Relaxed structures from a DFT study of interstitial O near the interface of HfSiO4 on Si(001)

They can include metastable forms and reference structures, such as a clean host or a free molecule. Learned potentials proposed many of the starting structures, and made any amorphous part.

A periodic cell (H4Hf19O89Si123, charge -1, net moment 1 μB), relaxed in r2SCAN:
235
Lattice="10.8885 0 0 0 10.8885 0 -1.2979 0.0441 32.6726" pbc="T T T"
O 1.22 3.928 0.081
O 3.598 6.797 0.097
O 9.19 1.451 0.171
Si 8.316 2.78 0.509
Si 0.348 5.277 0.459
Si 4.826 5.739 0.463
Si 5.573 10.186 0.499
Si 10.306 0.366 0.709
Si 7.396 8.622 0.659
Si 2.276 2.869 0.788
Si 2.575 7.931 0.75
O 6.943 2.381 1.232
Si 9.462 4.284 1.782
Si 6.438 6.836 1.834
Si 3.831 9.488 1.934
Si 9.153 9.568 1.902
Si 6.24 1.102 1.97
Si 3.833 4.118 1.956
Si 1.02 1.396 2.072
Si 1.133 6.754 2.085
Si 7.868 5.444 3.12
Si 10.517 8.147 3.236
Si 5.023 2.607 3.324
Si 10.579 2.835 3.331
Si 5.108 8.098 3.34
Si 2.416 10.848 3.278
Si 7.811 10.86 3.346
Si 2.486 5.411 3.418
Si 6.519 4.026 4.532
Si 9.186 1.414 4.63
Si 9.15 6.79 4.599
Si 1.028 9.489 4.609
Si 3.673 1.33 4.722
Si 1.059 4.089 4.739
Si 6.463 9.485 4.692
Si 3.795 6.792 4.755
Si 10.571 0.015 5.949
Si 7.843 2.741 5.999
Si 5.194 5.388 5.983
Si 10.54 5.473 5.996
Si 7.833 8.128 6.021
Si 2.388 8.171 6.026
Si 5.101 10.875 6.021
Si 2.362 2.694 6.089
Si 6.483 1.364 7.346
Si 9.217 9.531 7.321
Si 1.004 1.327 7.411
Si 3.795 4.068 7.354
Si 9.206 4.094 7.373
Si 1.019 6.813 7.363
Si 6.497 6.761 7.397
Si 3.749 9.525 7.398
Si -0.338 2.721 8.737
Si 5.145 2.722 8.71
Si 2.413 5.446 8.674
Si 5.119 8.145 8.729
Si -0.322 8.186 8.7
Si 7.849 10.879 8.675
Si 7.864 5.432 8.761
Si 2.396 10.883 8.757
Si 9.171 1.348 10.069
Si 3.795 1.376 10.069
Si 1.075 4.092 10.055
Si 6.484 4.068 10.105
Si 3.739 6.79 10.081
Si 9.226 6.834 10.08
Si 1.033 9.504 10.096
Si 6.51 9.522 10.066
Si 5.159 0.015 11.406
Si 2.467 2.764 11.405
Si -0.277 5.473 11.392
Si 5.117 5.452 11.429
Si 7.861 8.172 11.445
Si -0.346 10.878 11.397
Si 7.817 2.68 11.45
Si 2.394 8.146 11.454
Si 1.078 1.362 12.646
Si 9.223 4.099 12.68
Si 3.804 9.538 12.739
Si 3.807 4.104 12.846
Si 1.045 6.789 12.848
Si 6.471 6.814 12.787
Si 9.208 9.544 12.821
Si 6.46 1.335 12.872
Si -0.248 2.745 13.928
Si 2.418 0.029 14.004
Si 7.836 5.388 14.047
Si 5.15 8.234 14.143
Si 2.451 5.464 14.21
Si -0.34 8.167 14.177
Si 7.832 10.854 14.224
Si 5.133 2.733 14.251
Si 9.304 1.446 15.304
Si 1.037 4.024 15.416
Si 9.071 6.81 15.436
Si 1.132 9.565 15.414
Si 3.644 1.366 15.505
Si 6.588 4.064 15.58
Si 3.842 6.863 15.552
Si 6.505 9.478 15.686
Si -0.139 0.202 16.619
Si -0.51 5.292 16.578
Si 5.611 5.868 16.711
Si 8.345 2.97 16.791
Si 2.728 8.523 16.807
Si 4.887 10.782 16.811
Si 2.003 2.442 16.875
Si 7.306 7.533 16.877
O 9.352 4.199 17.262
O 0.889 1.28 17.406
O 3.835 9.639 17.539
H 9.968 10.344 17.637
O 0.318 6.167 17.676
O 5.358 0.812 18.097
O 8.186 2.056 18.11
H 5.237 5.514 18.102
O 2.074 8.199 18.282
O 2.384 2.992 18.356
O 7.621 7.542 18.498
Hf 0.581 7.166 19.298
O 3.154 0.649 19.614
Si 4.787 1.004 19.59
O -0.313 0.465 19.838
O 9.918 8.573 19.765
Hf 3.193 9.418 19.845
Hf 8.841 1.741 19.946
Hf 1.514 2.097 19.942
O 9.807 5.894 20.005
O -0.118 3.269 20.136
O 4.155 7.742 20.085
O 5.094 2.458 20.203
O 4.322 5.06 20.233
O 7.523 0.399 20.3
O 1.937 6.265 20.336
Hf 8.246 7.306 20.344
O 1.276 9.237 20.33
O 8.323 3.65 20.467
Si -0.225 9.854 20.499
O 5.211 10.55 20.465
Si 9.719 4.398 20.719
Si 3.512 6.383 20.73
Si 4.237 3.626 20.976
O 2.701 3.167 21.069
O 7.605 9 21.265
Si 6.629 10.376 21.431
O 7.049 6.245 21.645
O 1.392 0.956 21.877
O 3.18 9.765 22.04
O 9.348 1.674 22.11
O -0.619 9.912 22.064
O 9.982 4.745 22.292
O 3.635 6.584 22.312
O 9.305 7.373 22.345
O 4.916 3.892 22.462
O 6.927 0.578 22.649
O 5.749 9.261 22.606
Si 2.677 0.3 22.694
O 3.852 1.354 22.896
Si 8.031 1.677 23.12
Si 9.676 6.048 23.216
Hf 7.357 8.015 23.183
Hf -0.167 0.408 23.299
Hf 6.562 5.057 23.298
Hf 4.137 8.213 23.312
O 7.338 3.116 23.361
O 5.749 6.98 23.89
O 8.261 5.9 24.042
O 2.086 8.024 24.003
Hf 4.609 2.69 24.149
O 1.87 10.917 24.092
O 0.058 6.203 24.184
O 8.915 0.997 24.351
O 7.87 9.127 24.666
Si 1.368 6.838 24.865
O -0.209 10.028 24.946
O 5.725 1.335 24.986
O 5.627 4.412 25.128
O 2.488 5.694 25.167
O 3.984 9.231 25.166
O 3.056 3.132 25.286
Hf 1.765 9.454 25.716
Hf 8.89 10.318 25.786
Si 2.589 4.416 26.16
O 1.005 7.689 26.196
Si 5.949 1.137 26.549
Si 4.543 9.33 26.691
O 7.466 0.662 26.896
O -1.022 1.197 26.939
O 1.126 4.298 26.873
O 5.703 8.264 27.071
O 5.033 10.817 27.052
Hf 5.761 4.483 27.159
O 1.234 10.663 27.206
O 5.732 2.548 27.272
O 3.64 4.635 27.405
O 9.032 9.208 27.424
O 3.187 9.132 27.535
O 7.708 4.846 27.551
Si 0.245 0.811 27.817
O 1.174 2.051 28.389
Hf 8.447 1.124 28.634
O 5.209 6.213 28.609
Si 5.83 7.715 28.618
O 9.653 3.343 28.735
Hf 0.68 4.161 28.724
Si 8.757 4.752 28.782
O -0.806 5.745 28.922
Si 8.505 8.938 28.92
O 7.413 7.73 29.001
O 3.568 0.864 29.106
O -0.56 0.351 29.186
O 5.358 3.892 29.467
O 7.856 10.322 29.454
Si 2.336 1.731 29.589
O 1.706 5.775 29.605
O 4.939 8.619 29.6
O 7.319 2.211 29.74
Hf 3.74 5.078 29.698
Hf 3.359 9.798 29.691
O 2.471 3.346 29.872
O -1.074 8.566 29.863
O 1.607 8.814 29.906
O 7.838 4.759 30.115
Si 6.716 3.585 30.297
Hf 0.252 7.076 30.365
O 1.574 0.725 30.62
Hf 0.196 10.151 30.781
O 3.981 5.373 31.601
O 3.78 10.22 31.613
O -0.823 6.102 31.689
O 6.417 3.517 31.852
H 6.514 8.26 31.96
O 0.464 8.477 32.075
O -1.086 10.822 32.053
H 1.694 2.205 32.379

A periodic cell (H4Hf19O89Si123, charge -1, net moment 1 μB), relaxed in r2SCAN:
235
Lattice="10.8885 0 0 0 10.8885 0 -1.2979 0.0441 32.6726" pbc="T T T"
O 9.458 1.503 0.039
O 1.189 3.951 0.087
O 3.639 6.856 0.08
Si 5.725 10.081 0.336
Si 0.239 5.244 0.466
Si 4.833 5.782 0.471
Si 8.234 2.46 0.566
Si 7.513 8.517 0.599
Si 10.438 0.356 0.693
Si 2.58 7.952 0.721
Si 2.287 2.936 0.797
Si 6.692 1.003 1.54
Si 9.33 4.176 1.756
Si 6.474 6.838 1.838
Si 3.902 9.553 1.835
Si 9.204 9.586 1.867
Si 3.726 4.306 1.991
Si 1.073 6.794 2.047
Si 1.084 1.426 2.083
O 5.479 1.966 2.07
Si 7.895 5.47 3.135
Si 10.554 8.222 3.237
Si 2.521 0.019 3.254
Si 10.586 2.848 3.312
Si 4.975 2.894 3.325
Si 5.13 8.152 3.29
Si 7.871 10.873 3.302
Si 2.405 5.539 3.452
Si 9.212 1.435 4.615
Si 6.555 4.122 4.575
Si 9.188 6.844 4.585
Si 1.097 9.559 4.587
Si 3.751 1.42 4.694
Si 1.044 4.128 4.731
Si 3.808 6.873 4.738
Si 6.48 9.539 4.652
Si 10.609 0.056 5.938
Si 5.142 0.048 6.004
Si 7.87 2.772 5.991
Si 5.195 5.467 5.992
Si 10.549 5.517 6.002
Si 2.416 8.238 6.029
Si 7.849 8.181 5.995
Si 2.387 2.746 6.064
Si 6.514 1.407 7.347
Si 3.805 4.121 7.346
Si 9.244 9.57 7.302
Si 1.032 1.379 7.398
Si 9.217 4.134 7.373
Si 6.514 6.828 7.394
Si 1.045 6.86 7.352
Si 3.779 9.592 7.39
Si 7.879 0.03 8.669
Si -0.315 2.766 8.73
Si 5.162 2.768 8.698
Si 2.428 5.492 8.674
Si -0.304 8.224 8.691
Si 5.138 8.204 8.728
Si 2.416 0.045 8.752
Si 7.871 5.476 8.752
Si 3.813 1.424 10.064
Si 9.195 1.389 10.063
Si 1.091 4.135 10.053
Si 6.495 4.11 10.1
Si 3.757 6.838 10.075
Si 9.24 6.872 10.071
Si 1.051 9.545 10.086
Si 6.535 9.568 10.065
Si -0.329 0.024 11.393
Si 5.175 0.057 11.4
Si 7.831 2.717 11.441
Si 2.481 2.802 11.402
Si -0.267 5.51 11.387
Si 5.127 5.492 11.425
Si 2.407 8.185 11.45
Si 7.876 8.207 11.44
Si 1.095 1.394 12.642
Si 9.235 4.133 12.675
Si 3.82 9.575 12.732
Si 3.818 4.139 12.843
Si 1.055 6.824 12.842
Si 6.485 6.848 12.782
Si 9.222 9.576 12.817
Si 6.474 1.371 12.868
Si -0.236 2.774 13.92
Si 2.429 0.057 14.001
Si 7.842 5.416 14.041
Si 5.162 8.267 14.136
Si 5.14 2.761 14.248
Si 2.457 5.493 14.205
Si -0.332 8.195 14.175
Si 7.841 10.882 14.219
Si 9.316 1.473 15.293
Si 1.047 4.046 15.414
Si 9.076 6.835 15.432
Si 1.143 9.59 15.412
Si 3.652 1.39 15.506
Si 3.852 6.891 15.539
Si 6.597 4.089 15.576
Si 6.515 9.504 15.687
Si -0.133 0.225 16.612
Si -0.51 5.308 16.567
Si 5.614 5.891 16.703
Si 8.35 2.986 16.784
Si 2.734 8.537 16.803
Si 4.89 10.801 16.813
Si 2.009 2.463 16.878
Si 7.311 7.553 16.875
O 9.355 4.216 17.257
O 0.891 1.302 17.409
O 3.841 9.651 17.539
H 9.968 10.364 17.622
O 0.315 6.184 17.665
O 5.352 0.83 18.104
O 8.189 2.061 18.097
H 5.233 5.54 18.094
O 2.087 8.197 18.279
O 2.389 3.002 18.363
O 7.618 7.546 18.499
Hf 0.578 7.167 19.293
O 3.145 0.646 19.618
Si 4.778 1.002 19.597
O -0.322 0.457 19.833
O 9.911 8.564 19.765
Hf 3.191 9.411 19.839
Hf 8.83 1.732 19.936
Hf 1.506 2.093 19.936
O 9.803 5.887 20.001
O -0.129 3.259 20.129
O 4.142 7.732 20.12
O 5.085 2.445 20.233
O 4.319 5.043 20.25
O 7.511 0.388 20.292
O 1.928 6.246 20.321
Hf 8.239 7.292 20.345
O 1.271 9.23 20.321
O 8.311 3.641 20.452
Si -0.232 9.847 20.494
O 5.2 10.535 20.456
Si 9.706 4.389 20.709
Si 3.495 6.36 20.738
Si 4.223 3.612 21.001
O 2.685 3.158 21.076
O 7.602 8.989 21.263
Si 6.62 10.361 21.423
O 7.041 6.224 21.648
O 1.379 0.95 21.877
O 3.166 9.76 22.037
O 9.329 1.663 22.1
O -0.625 9.902 22.06
O 9.957 4.728 22.286
O 3.596 6.544 22.323
O 9.289 7.359 22.35
O 4.888 3.877 22.494
O 6.911 0.563 22.643
O 5.737 9.24 22.587
Si 2.663 0.294 22.694
O 3.833 1.351 22.909
Si 8.013 1.666 23.11
Si 9.654 6.028 23.214
Hf 7.342 8.002 23.181
Hf -0.183 0.401 23.294
Hf 6.539 5.044 23.308
Hf 4.119 8.193 23.282
O 7.313 3.099 23.365
O 5.73 6.961 23.878
O 8.243 5.883 24.047
O 2.076 7.988 24.012
O 1.854 10.897 24.087
Hf 4.585 2.668 24.188
O 0.041 6.171 24.176
O 8.899 0.995 24.343
O 7.84 9.131 24.658
Si 1.338 6.813 24.873
O -0.23 10.025 24.943
O 5.669 1.275 25.014
O 3.996 9.21 25.118
O 5.621 4.374 25.165
O 2.439 5.663 25.214
O 3.02 3.111 25.316
Hf 1.75 9.427 25.698
Hf 8.867 10.321 25.779
Si 2.535 4.382 26.2
O 0.951 7.681 26.184
Si 5.911 1.072 26.577
Si 4.553 9.226 26.642
O 7.459 0.688 26.91
O -1.032 1.163 26.943
O 1.074 4.26 26.924
O 5.663 8.102 27.008
O 5.1 10.674 27.078
Hf 5.708 4.396 27.202
O 1.235 10.622 27.208
O 5.595 2.465 27.298
O 3.59 4.601 27.444
O 8.999 9.185 27.396
O 3.176 9.058 27.463
O 7.638 4.681 27.704
Si 0.232 0.762 27.812
O 1.151 2.003 28.395
O 5.216 6.109 28.637
Si 5.826 7.615 28.574
Hf 8.432 1.081 28.665
Hf 0.619 4.08 28.773
O 9.589 3.19 28.87
Si 8.492 8.883 28.892
O 3.546 0.825 29.038
Si 8.664 4.582 28.952
O -0.907 5.594 29.032
O 7.409 7.662 28.951
O -0.564 0.285 29.179
O 4.933 8.542 29.523
O 7.856 10.254 29.464
Si 2.332 1.682 29.577
O 5.257 3.787 29.551
O 1.633 5.7 29.644
Hf 3.365 9.739 29.589
O 7.189 2.07 29.746
Hf 3.695 5.029 29.724
O -1.075 8.494 29.811
O 2.434 3.296 29.886
O 1.627 8.762 29.865
O 7.741 4.551 30.294
Si 6.575 3.393 30.407
Hf 0.181 7 30.392
O 1.598 0.679 30.624
Hf 0.243 10.086 30.727
O 3.863 10.14 31.486
O 3.964 5.351 31.623
O -0.952 6.094 31.714
O 6.184 3.185 31.948
H 6.716 8.047 31.964
O 0.453 8.398 32.023
O -0.946 10.723 32.09
H 1.746 2.316 32.386

A periodic cell (H4Hf19O89Si123, charge -2), relaxed in r2SCAN:
235
Lattice="10.8885 0 0 0 10.8885 0 -1.2979 0.0441 32.6726" pbc="T T T"
O 3.594 6.874 0.002
O 1.205 3.892 0.131
O 9.193 1.407 0.157
Si 4.978 6.002 0.214
Si 0.273 5.201 0.495
Si 5.613 10.259 0.491
Si 8.077 2.511 0.649
Si 10.293 0.321 0.716
Si 2.553 7.939 0.741
Si 7.422 8.678 0.672
O 4.587 4.538 0.774
Si 2.168 2.762 0.87
Si 6.463 1.249 1.808
Si 9.311 4.18 1.756
Si 6.434 6.921 1.831
Si 3.822 9.539 1.891
Si 9.176 9.555 1.922
Si 0.926 1.335 2.139
Si 3.737 3.927 2.073
Si 1.123 6.715 2.083
Si 7.852 5.478 3.103
Si 10.55 8.148 3.249
Si 7.846 0.026 3.312
Si 5.175 2.595 3.291
Si 10.532 2.846 3.346
Si 5.098 8.159 3.323
Si 2.43 10.858 3.287
Si 2.511 5.421 3.428
Si 6.546 4.073 4.55
Si 9.167 6.797 4.591
Si 1.056 9.494 4.625
Si 3.771 1.32 4.679
Si 9.193 1.423 4.665
Si 1.069 4.091 4.724
Si 6.487 9.528 4.662
Si 3.812 6.824 4.751
Si 10.594 0.023 5.953
Si 2.422 2.696 6.027
Si 7.853 2.764 6.01
Si 5.204 5.418 5.983
Si 10.552 5.476 5.987
Si 2.404 8.178 6.036
Si 7.853 8.155 5.99
Si 5.128 10.87 6.03
Si 6.493 1.382 7.35
Si 3.806 4.082 7.339
Si 9.233 9.541 7.315
Si 1.054 1.344 7.381
Si 9.227 4.105 7.378
Si 1.028 6.818 7.36
Si 6.522 6.79 7.384
Si 3.769 9.529 7.405
Si -0.3 2.73 8.713
Si 5.153 2.74 8.7
Si 2.425 5.452 8.662
Si 7.884 5.452 8.747
Si -0.31 8.196 8.691
Si 5.14 8.155 8.725
Si 2.418 10.897 8.746
Si 7.867 10.893 8.664
Si 9.198 1.361 10.05
Si 1.092 4.102 10.049
Si 3.809 1.392 10.064
Si 6.499 4.085 10.091
Si 3.755 6.798 10.069
Si 9.239 6.849 10.076
Si 1.049 9.516 10.083
Si 6.528 9.536 10.06
Si 5.173 0.027 11.393
Si 7.838 2.693 11.426
Si 2.48 2.773 11.396
Si -0.264 5.483 11.378
Si 5.131 5.464 11.417
Si 2.409 8.156 11.437
Si 7.874 8.186 11.436
Si -0.33 10.888 11.382
Si 1.09 1.371 12.635
Si 9.236 4.111 12.667
Si 3.816 9.55 12.726
Si 3.821 4.114 12.834
Si 1.058 6.801 12.834
Si 6.482 6.828 12.779
Si 9.221 9.557 12.812
Si 6.478 1.348 12.856
Si -0.237 2.755 13.906
Si 2.428 0.038 13.985
Si 7.848 5.398 14.024
Si 5.16 8.249 14.124
Si 5.146 2.74 14.232
Si 2.463 5.475 14.19
Si -0.328 8.177 14.162
Si 7.844 10.864 14.21
Si 9.316 1.46 15.287
Si 1.049 4.03 15.395
Si 9.079 6.819 15.419
Si 1.143 9.58 15.401
Si 3.649 1.375 15.489
Si 3.853 6.877 15.531
Si 6.603 4.073 15.558
Si 6.513 9.485 15.674
Si -0.505 5.293 16.548
Si -0.127 0.218 16.601
Si 5.621 5.875 16.681
Si 8.352 2.98 16.765
Si 2.735 8.529 16.78
Si 4.891 10.791 16.794
Si 2.011 2.454 16.855
Si 7.312 7.538 16.852
O 9.364 4.202 17.248
O 0.896 1.295 17.413
O 3.836 9.647 17.537
H 9.978 10.358 17.616
O 0.317 6.163 17.663
O 5.353 0.822 18.09
O 8.181 2.072 18.094
H 5.242 5.518 18.072
O 2.389 3.004 18.343
O 2.085 8.193 18.264
O 7.619 7.551 18.484
Hf 0.577 7.172 19.27
O 3.145 0.654 19.607
Si 4.777 1.011 19.578
O -0.325 0.474 19.826
O 9.913 8.576 19.755
Hf 3.189 9.417 19.799
Hf 8.829 1.752 19.924
Hf 1.499 2.094 19.901
O 9.796 5.902 19.995
O -0.131 3.273 20.121
O 4.142 7.745 20.102
O 5.081 2.458 20.21
O 4.305 5.06 20.242
O 7.512 0.408 20.291
O 1.92 6.27 20.328
Hf 8.237 7.315 20.324
O 1.274 9.255 20.3
O 8.312 3.657 20.458
Si -0.229 9.861 20.481
O 5.201 10.553 20.453
Si 9.709 4.405 20.703
Si 3.492 6.383 20.733
Si 4.212 3.622 20.977
O 2.679 3.158 21.055
O 7.593 9.007 21.254
Si 6.617 10.384 21.417
O 7.035 6.248 21.634
O 1.375 0.961 21.87
O 3.166 9.769 22.033
O -0.623 9.912 22.048
O 9.334 1.675 22.103
O 9.968 4.751 22.279
O 3.606 6.578 22.317
O 9.284 7.38 22.342
O 4.884 3.889 22.471
O 6.911 0.583 22.64
O 5.736 9.267 22.596
Si 2.657 0.301 22.684
O 3.83 1.355 22.915
Si 8.015 1.685 23.108
Si 9.651 6.05 23.205
Hf 7.339 8.025 23.174
Hf -0.187 0.411 23.285
O 7.32 3.124 23.342
Hf 6.54 5.065 23.277
Hf 4.113 8.223 23.291
O 5.731 6.985 23.874
O 8.239 5.896 24.033
O 2.068 8.012 24.007
O 1.846 10.91 24.08
Hf 4.59 2.689 24.163
O 0.026 6.205 24.181
O 8.894 1.014 24.348
O 7.854 9.144 24.656
Si 1.332 6.838 24.869
O -0.237 10.042 24.944
O 5.722 1.343 25
O 5.633 4.409 25.136
O 3.965 9.235 25.146
O 2.425 5.676 25.191
O 3.028 3.13 25.299
Hf 1.742 9.456 25.708
Hf 8.865 10.338 25.788
Si 2.539 4.4 26.181
O 0.963 7.699 26.191
Si 5.921 1.133 26.568
Si 4.521 9.321 26.674
O 7.44 0.674 26.934
O 1.095 4.275 26.936
O -1.05 1.197 26.967
O 5.7 8.269 27.034
O 5.004 10.806 27.049
Hf 5.753 4.46 27.162
O 1.222 10.676 27.188
O 5.651 2.533 27.292
O 3.618 4.637 27.399
O 9.022 9.201 27.407
O 3.166 9.113 27.517
O 7.665 4.728 27.717
Si 0.224 0.797 27.83
O 1.143 2.033 28.424
O 5.227 6.188 28.517
Si 5.838 7.697 28.572
Hf 8.42 1.107 28.686
Hf 0.62 4.119 28.788
O 9.588 3.22 28.896
Si 8.514 8.905 28.905
Si 8.669 4.615 28.985
O 7.418 7.695 28.962
O 3.539 0.863 29.11
O -0.903 5.626 29.062
O -0.569 0.301 29.19
O 5.264 3.858 29.541
O 7.864 10.273 29.471
Si 2.317 1.731 29.621
Hf 3.716 5.122 29.605
O 1.641 5.752 29.613
O 4.942 8.592 29.554
Hf 3.377 9.79 29.699
O 7.175 2.102 29.766
O -1.063 8.514 29.837
O 2.434 3.354 29.898
O 1.636 8.814 29.96
O 7.735 4.573 30.319
Si 6.554 3.426 30.429
Hf 0.212 7.035 30.441
O 1.564 0.726 30.656
Hf 0.202 10.136 30.787
O 4.166 5.841 31.34
O 3.853 10.254 31.592
O -0.877 6.056 31.74
O 6.118 3.207 31.958
H 6.523 8.301 31.971
O 0.377 8.454 32.087
O -1.068 10.82 32.061
H 1.643 2.142 32.47

A periodic cell (H4Hf19O89Si123, charge -2), relaxed in r2SCAN:
235
Lattice="10.8885 0 0 0 10.8885 0 -1.2979 0.0441 32.6726" pbc="T T T"
O 1.251 3.981 0.102
O 3.62 6.828 0.101
O 9.282 1.505 0.191
Si 5.516 10.078 0.315
Si 0.309 5.278 0.499
Si 4.844 5.778 0.473
O 5.893 0.762 0.599
Si 7.438 8.641 0.617
Si 10.348 0.38 0.73
Si 8.223 2.652 0.706
Si 2.312 2.916 0.793
Si 2.574 7.936 0.754
Si 9.42 4.29 1.793
Si 6.471 6.885 1.829
Si 6.615 1.494 1.919
Si 3.845 9.518 1.902
Si 9.164 9.614 1.91
Si 3.858 4.188 1.963
Si 1.066 1.433 2.071
Si 1.126 6.776 2.096
Si 7.922 5.539 3.14
Si 10.563 8.225 3.243
Si 2.497 0.03 3.262
Si 7.858 0.065 3.335
Si 5.202 2.782 3.269
Si 10.617 2.879 3.328
Si 5.14 8.161 3.321
Si 2.518 5.476 3.428
Si 3.821 1.418 4.634
Si 9.242 1.468 4.646
Si 6.599 4.159 4.582
Si 9.216 6.87 4.615
Si 1.097 9.566 4.603
Si 1.105 4.136 4.735
Si 6.503 9.56 4.667
Si 3.839 6.861 4.755
Si 10.635 0.073 5.949
Si 5.159 0.057 6.004
Si 2.461 2.742 6.029
Si 7.901 2.806 6.003
Si 5.237 5.482 6.005
Si 10.592 5.527 5.994
Si 2.432 8.236 6.02
Si 7.879 8.208 6.005
Si 6.535 1.426 7.342
Si 3.844 4.125 7.345
Si 9.269 9.593 7.316
Si 1.089 1.392 7.382
Si 9.259 4.154 7.379
Si 6.55 6.846 7.402
Si 1.068 6.871 7.359
Si 3.796 9.595 7.384
Si 7.898 0.049 8.666
Si 2.442 0.051 8.747
Si -0.271 2.774 8.714
Si 5.19 2.777 8.699
Si 2.457 5.497 8.662
Si -0.28 8.238 8.69
Si 5.163 8.214 8.721
Si 7.908 5.493 8.752
Si 1.121 4.145 10.049
Si 3.84 1.429 10.061
Si 9.227 1.403 10.052
Si 6.527 4.122 10.096
Si 3.783 6.844 10.068
Si 9.268 6.888 10.076
Si 1.077 9.554 10.085
Si 6.556 9.58 10.061
Si -0.308 0.033 11.383
Si 5.197 0.063 11.396
Si 7.862 2.727 11.432
Si 2.505 2.807 11.392
Si -0.24 5.518 11.379
Si 5.154 5.501 11.416
Si 2.431 8.19 11.441
Si 7.895 8.219 11.434
Si 1.116 1.401 12.634
Si 9.261 4.144 12.67
Si 3.84 9.582 12.728
Si 3.842 4.145 12.833
Si 1.078 6.832 12.838
Si 6.505 6.86 12.779
Si 9.241 9.586 12.813
Si 6.5 1.379 12.861
Si -0.215 2.78 13.903
Si 2.445 0.063 13.987
Si 7.863 5.423 14.024
Si 5.181 8.275 14.125
Si 5.16 2.764 14.235
Si 2.478 5.497 14.19
Si -0.313 8.202 14.165
Si 7.86 10.888 14.214
Si 9.338 1.482 15.282
Si 1.067 4.048 15.399
Si 9.092 6.84 15.421
Si 1.161 9.601 15.404
Si 3.664 1.394 15.496
Si 3.87 6.897 15.524
Si 6.619 4.092 15.557
Si 6.53 9.505 15.682
Si -0.498 5.303 16.542
Si -0.113 0.237 16.601
Si 5.632 5.892 16.679
Si 8.364 2.99 16.764
Si 2.746 8.536 16.781
Si 4.9 10.802 16.799
Si 2.025 2.469 16.863
Si 7.323 7.552 16.856
O 9.373 4.213 17.249
O 0.905 1.311 17.425
O 3.847 9.652 17.541
H 9.983 10.372 17.607
O 0.321 6.173 17.657
O 5.352 0.831 18.1
O 8.189 2.07 18.085
H 5.246 5.535 18.069
O 2.102 8.184 18.265
O 2.401 3.01 18.354
O 7.62 7.546 18.491
Hf 0.578 7.168 19.269
O 3.139 0.642 19.612
Si 4.77 0.999 19.588
O -0.337 0.457 19.825
O 9.907 8.558 19.758
Hf 3.189 9.403 19.799
Hf 8.817 1.734 19.919
Hf 1.495 2.084 19.897
O 9.797 5.885 19.993
O -0.142 3.252 20.116
O 4.131 7.729 20.141
O 5.076 2.439 20.234
O 7.501 0.387 20.286
O 4.302 5.038 20.251
O 1.912 6.246 20.32
Hf 8.235 7.29 20.329
O 1.268 9.242 20.291
O 8.301 3.64 20.448
O 5.191 10.529 20.447
Si -0.236 9.846 20.48
Si 9.699 4.386 20.696
Si 3.477 6.353 20.742
Si 4.203 3.604 20.993
O 2.668 3.144 21.061
O 7.596 8.985 21.256
Si 6.609 10.356 21.411
O 7.032 6.219 21.644
O 1.358 0.947 21.869
O 3.149 9.753 22.031
O -0.629 9.893 22.047
O 9.312 1.657 22.101
O 9.947 4.721 22.275
O 3.572 6.528 22.33
O 9.277 7.353 22.353
O 4.867 3.872 22.49
O 6.891 0.554 22.637
O 5.727 9.231 22.575
Si 2.64 0.286 22.682
O 3.811 1.341 22.912
Si 7.993 1.657 23.107
Si 9.64 6.016 23.208
Hf 7.328 7.997 23.172
Hf -0.205 0.396 23.282
Hf 6.521 5.042 23.298
Hf 4.098 8.193 23.261
O 7.286 3.087 23.361
O 5.715 6.953 23.866
O 8.23 5.864 24.041
O 2.061 7.971 24.018
O 1.827 10.887 24.076
Hf 4.572 2.66 24.181
O 0.029 6.146 24.171
O 8.873 0.984 24.343
O 7.824 9.12 24.659
Si 1.316 6.798 24.878
O -0.257 10.022 24.94
O 5.647 1.271 25.026
O 3.982 9.216 25.092
O 5.61 4.36 25.173
O 2.415 5.654 25.243
O 3.004 3.102 25.306
Hf 1.711 9.421 25.685
Hf 8.844 10.312 25.788
Si 2.517 4.359 26.211
O 0.904 7.677 26.174
Si 5.881 1.055 26.588
Si 4.521 9.214 26.619
O 7.427 0.666 26.922
O 1.059 4.224 26.938
O -1.065 1.153 26.956
O 5.629 8.088 26.987
O 5.052 10.662 27.079
Hf 5.698 4.373 27.207
O 1.202 10.61 27.209
O 5.581 2.44 27.33
O 3.133 9.021 27.421
O 8.975 9.169 27.407
O 3.576 4.557 27.452
O 7.626 4.66 27.716
Si 0.195 0.74 27.828
O 1.116 1.974 28.425
O 5.198 6.077 28.61
Si 5.786 7.592 28.552
Hf 8.391 1.075 28.687
Hf 0.604 4.064 28.791
O 9.572 3.183 28.889
O 7.363 7.653 28.94
Si 8.448 8.873 28.9
Si 8.65 4.576 28.969
O -0.92 5.589 29.038
O 3.479 0.757 29.096
O -0.612 0.258 29.184
O 4.866 8.501 29.491
O 7.795 10.246 29.452
Si 2.28 1.647 29.623
O 5.257 3.769 29.594
O 1.621 5.682 29.643
Hf 3.266 9.657 29.556
Hf 3.685 4.995 29.732
O 7.196 2.065 29.828
O 1.501 8.729 29.803
O 2.415 3.265 29.905
O -1.152 8.485 29.86
O 7.733 4.559 30.312
Hf 0.172 7.013 30.38
Si 6.573 3.398 30.472
O 1.511 0.676 30.671
Hf 0.156 10.088 30.785
O 3.644 9.909 31.493
O 3.966 5.378 31.608
O -0.92 6.114 31.736
O 6.181 3.257 32.02
H 6.641 8.206 31.967
O 0.464 8.434 32.051
O -1.1 10.784 32.059
H 1.728 2.28 32.366
